{"compound": "Al3P2Sb", "space_group": "P3m1", "method": "PBE", "shear modulus (Hill average) [GPa]": 38.86, "Young's modulus (Hill average) [GPa]": 97.81, "elastic constant C11 [GPa]": 125.0, "elastic constant C12 [GPa]": 40.20, "elastic constant C13 [GPa]": 34.38}
{"compound": "CuAu-ordered GaSb0.5As0.5", "space_group": "P-4m2", "method": "PBE", "shear modulus (Hill average) [GPa]": 32.57, "Young's modulus (Hill average) [GPa]": 80.63, "elastic constant C11 [GPa]": 98.69, "elastic constant C12 [GPa]": 19.40, "elastic constant C13 [GPa]": 35.56, "elastic constant C33 [GPa]": 82.95}